Formula & Space group & Theory & Effective density of states at the conduction band edge at room temperature [per cm³] \\
\hline
monoclinic Co$_{3}$O$_{2}$F$_{4}$ & P2$_{1}$/c & r²SCAN+U & 1.8e+21 \\